Calculated properties

crystal	symmetry	system	method	remark	result
Ta2N (ditantalum nitride)	P-31m, No. 162	calcium diffusing by the vacancy mechanism, substitutional on the Ta site, paired with V_Ta	optB86b-vdW on r²SCAN geometries	the same calculation in r2SCAN missed its lab check	activation energy of diffusion at a fixed vacancy concentration 3.56 eV
monoclinic gallium oxide	-	pair made of gallium-site iron and oxygen-site sulfur, charge +2, spin 5/2, on the O site with 3 Ga at a mean 1.91 Å and the Ga site with 6 O at a mean 2.00 Å, about C1 symmetry, nucleus: O with 3 Ga at 1.88 to 2.11 Å and 1 Fe at 1.95 Å, 1.95 Å from the atom with the most spin	r²SCAN on HSE06 geometries	in a test radical the isotropic part was over 25% off the all-electron value	isotropic ¹⁷O hyperfine coupling a -13.3 MHz; axial ¹⁷O hyperfine coupling b (A∥ = a + 2b) -3.67 MHz
Ge-H cleavage, Ge(SiH3)3-H cluster for SiGe, HF with H3O⁺, aqueous	-	adduct-free direct pathway, 1 M etchant as a preformed complex, 3 added explicit waters	PBE0-D3(BJ)/SMD//B3LYP-D4	this method missed its lab check; the change with temperature is unreliable; ωB97M-V's barriers for Ge and SiGe are far above those from measured etch rates	log10 of the Eyring rate per bond in s⁻¹ (80 °C, 1 mol/L of preassociated etchant) -9.5
WF6 adsorbed on graphite(0001)	-	coverage 0.77 per nm², intact	rev-vdW-DF2//r²SCAN+rVV10	not checked against measurements	adsorption energy (negative if bound) -0.35 eV
gaseous SbH2(OiPr)	-	name: dihydrido(isopropoxo)antimony	G0W0@ωB97X-D3(BJ)//ωB97X-D3(BJ)	-	binding energy of occupied level 1 (counted from the highest, with levels of like energy grouped) 9.8 eV
non-crystalline Hf2Si2O5N2	-	reaction Hf-O + HBr → Hf-Br + H-O of one molecule with one Hf-O bond, a single 2.09 Å bond taken as typical, Hf under attack has 5 Hf–O and 2 Hf–N bonds, leaving O bridges 3 Hf with angles of 99° and 132° to the attacked bond	r²SCAN on r²SCAN+rVV10 geometries	the same calculation in r2SCAN+rVV10 missed its lab check on reaction energies; a learned potential made the glass; other bonds change too; the search is unsure in glasses with a metal; the molecule splits at another bond first; the attacked bond doesn't fully break	reaction energy (from the free gas and the empty glass, negative if favourable) 2.20 eV
α-cristobalite SiO2(101) with 4.9 single silanols per nm²	-	reaction O-AlEt2* + N2H4 → O-AlEt(NHNH2)* + C2H6 (co-reactant's ligand exchange; following O-H* + AlEt3 → O-AlEt2* + C2H6; the grafted Al is bonded to one O and one OH of the surface), 1.63 nm² cell	r²SCAN+rVV10	not checked against measurements; includes a rearrangement of the surface	adsorption energy before reaction (negative if bound) -1.20 eV
an O vacancy with added 2 H near the interface of SiO2 on Si(001) (model 3)	-	0.3 Å into the Si from interface 1	r2SCAN	one site in one model; one charge is only metastable; the same calculation in HSE06 missed its lab check	transition level above valence band of Si (+2/+1) -0.04 eV; transition level above valence band of Si (+2/0) -0.81 eV; transition level above valence band of Si (+1/0) -1.59 eV
N/Rh(100) with 7.0 N atoms nm⁻² adsorbed on the originally clean surface	-	removal of one surface atom as Rh(g), 1.15 nm^2 surface supercell	RPBE//r²SCAN+rVV10	not checked against measurements; an upper bound; its electronic state is in doubt; r2SCAN+rVV10's magnetism here may be an artefact	removal energy (at the easiest site found, with any ligands taken from the surface) 5.55 eV
S occupying an interstitial site under the Ni-terminated (100) surface of delta-Ni2Si	-	lattice parameters ordered b < a < c, 1.9 atoms nm⁻² S, minimum-energy site 2.15–4.3 Å into the slab	r²SCAN+rVV10 on rescaled rev-vdW-DF2 geometries	the same calculation in rev-vdW-DF2 missed its lab check on pure metals; the clean slab may be magnetic; a host atom moved far off its site; metastable, as a structure with a displaced host atom lies over 1 eV lower	absorption energy (S taken from gaseous H2S minus H2, negative if exothermic) 4.35 eV
bromellite (beryllium oxide)	-	beryllium-site rhenium	HSE06	-	distance from the Re atom to its nearest neighbour, O (charge +4) 1.71 Å; displacement of the Re atom from the lattice site (charge +4) 0.34 Å; distance from the Re atom to its nearest neighbour, O (charge +3) 1.82 Å; displacement of the Re atom from the lattice site (charge +3) 0.28 Å; distance from the Re atom to its nearest neighbour, O (charge +2) 1.83 Å; displacement of the Re atom from the lattice site (charge +2) 0.32 Å
amorphous InGaZnO4 with 6.9 OH/nm²	-	loss peak (mostly the O-H stretch of OH bonded to Al and In) in the infrared difference spectrum (after less before, reacting groups only, field normal to the surface, 20 cm-1 line width) of the step O-H* + O-AlMe2* → (O)2AlMe* + CH4 (earlier: AlMe3 monomer binds at O-H and loses Me as CH4), supercell cross-section 1.2 nm²	r²SCAN+rVV10	such values missed their lab check in r2SCAN+rVV10; one small patch, and a learned potential made the glass; noisy force constants; the product may have lower forms	harmonic wavenumber 3839 cm-1
reaction Hf(CH3NCH2)(N(CH3)2)2(Cp)* → Hf(N(CH3)2)2(Cp)* + CH3NCH2* on Si-terminated HfSi(210) (axes b < c < a)	-	-	RPBE//rev-vdW-DF2	this method puts whole depositions too far uphill	reaction energy (each species adsorbed separately) -0.74 eV
amorphous In-Ga-Zn oxide (In:Ga:Zn = 2:1:3)	-	Ga atom (bonded to 4 O; 2.96 Å from the defect) at interstitial H (charge -1; as H on metal; nearest metals Zn at 1.6 Å, Zn at 1.7 Å, Zn at 2.8 Å, Zn at 2.8 Å and Ga at 3.0 Å)	HSE06 on r²SCAN geometries	such values missed their lab check; a learned potential made the glass; usually not the lowest form at this charge	quadrupole coupling C_Q of ⁷¹Ga 19.3 MHz
gaseous SeMePh	-	name: methyl(phenyl)selenium	ωB97X-D3(BJ)	-	zero-point energy 3.530 eV
H at an interstitial site near the interface between (11-20)-oriented 4H-SiC and its SiO2 overlayer	-	host a-SiO2, depth from interface 1: 0.1 Å, bonded neighbors: 1 C at q = +1, 2 Si at q = -1	TASK	one site in one model; its depth differs with its charge; the same calculation in HSE06 missed its lab check	effective correlation energy U (charge 0) 0.47 eV
amorphous In-Ga-Zn oxide (In:Ga:Zn = 1:2:1)	-	O atom (bonded to 1 In and 2 Ga at 1.85 to 2.10 Å), defect-free, quenched sample 6	r²SCAN with semicore states	such values missed their lab check; a learned potential made the glass	quadrupole coupling C_Q of ¹⁷O 6.94 MHz
monoclinic HfO2(001) hydroxylated to 7.6 bridged OH groups/nm²	-	Cl atom (in Cl5Si2; bonded to Si, and to Hf of the surface) of the adsorbed product of the step O-H* + Si2Cl6 → O-Si(SiCl3)Cl2* + HCl (SiCl3 = trichlorosilyl), surface concentration Γ = 0.95 nm⁻²	r²SCAN+rVV10	the product may have lower forms	bond length Cl-Si 2.15 Å; bond length Cl-Hf (to the surface) 2.92 Å; height above the adsorbate-free surface's top heavy atom 1.5 Å
clean Si(001)-(2×1) surface	-	band of the wag of GeH2 bonded to Ge (mixed with the rock of GeH2 bonded to Ge; the lower in wavenumber of 2 such; one mode per cell) at the reacting site after the step Ge2H6(g) → Ge2H5* + H* (at the two atoms of one dimer (bare Si and bare Ge)), supercell cross-section 2.4 nm²	rev-vdW-DF2	the product may have lower forms	harmonic wavenumber 462 cm-1
an extra F atom in amorphous Hf41Si11N48	-	in one cell, at the highest saddle of the easiest endless path, with nearby atoms Si 1.79, Hf 2.09, N 2.66 Å away, without zero-point energy	RPBE on rescaled r²SCAN geometries	not checked against measurements; for H in metallic glasses such barriers are mostly above the measured ones; a learned potential made the glass	activation energy of permeation (per atom, from F2 gas) -1.98 eV; activation energy of diffusion 3.18 eV
α-Al2O3	R-3c	interstitial Ni, charge +1, spin 1/2, about Ci symmetry, nucleus: Ni with 6 O at 2.01 to 2.13 Å and 2 Al at 2.18 Å, part of the defect and with the most spin	HSE06	not checked against measurements	quadrupole coupling eQVzz/h of ⁶¹Ni -84.6 MHz; field-gradient asymmetry η 0.25
Ni3Si (trinickel silicide)	Pm-3m, No. 221	dissolved Na, chemical-potential range limited by precipitation of the pure elements or by vacancies forming spontaneously, without other compounds as competing phases	RPBE on r²SCAN geometries	not checked against measurements	equilibrium activation energy of diffusion as an interstitial, from its most stable site (Ni-rich) 4.96 eV; equilibrium activation energy of diffusion as an interstitial, from its most stable site (Si-rich) 4.74 eV
GaAs (gallium arsenide)	-	gallium-site vanadium, charge -1, spin 3/2, about C3v symmetry, nucleus: Ga with 4 As at 2.44 to 2.47 Å, 3.98 Å from the atom with the most spin, mean of 6 alike	HSE06	-	net spin on the atom (in its Voronoi cell) 0.009 electrons; net s spin on the atom (in its PAW sphere) 0.005 electrons; net p spin on the atom (in its PAW sphere) 0.005 electrons; net d spin on the atom (in its PAW sphere) -0.001 electrons
zircon (ZrSiO4)	-	pair made of oxygen-site fluorine and an oxygen vacancy, charge 0, spin 1/2, about Cs symmetry, nucleus: Zr with 7 O at 2.10 to 2.29 Å, 3.01 Å from the atom with the most spin	DD-PBE0 on HSE06 geometries	not checked against measurements; this charge is never the stable one	quadrupole coupling eQVzz/h of ⁹¹Zr -29.3 MHz